DFT results

At the r2SCAN with HSE06 band edges level, an Au interstitial in ordered Mg0.25Zn0.75Se (P-43m) (ordered alloy, under the most favorable growth conditions for the defect, Δμ_Au = 0 eV relative to the elemental phase) (remark: a lower state may be missing; not checked against measurements) shows a defect formation energy of the +2 charge state for EF at the valence band edge of 1.03 eV, a defect formation energy of the +1 charge state for EF at the valence band edge of 0.46 eV, a defect formation energy of the 0 charge state for EF at the valence band edge of 2.98 eV, a defect formation energy of the -1 charge state for EF at the valence band edge of 5.30 eV and a formation energy (EF = Eg/2) of 1.78 eV.
At the r2SCAN+rVV10 with HSE06 band edges level, an Ir substitutional on Ga in ordered Ga0.5Al0.5Sb (P-4m2) (alloy with ordered site occupancies, growth conditions best suited to forming the defect, μ_Ir − μ_Ir(elemental) = -1.59 eV, μ_Ga − μ_Ga(elemental) = -0.41 eV) (remark: not checked against measurements) shows a defect formation energy of the -1 charge state for EF at the valence band edge of 4.25 eV, a defect formation energy of the -2 charge state for EF at the valence band edge of 5.52 eV and a defect formation energy of the -3 charge state for EF at the valence band edge of 7.20 eV.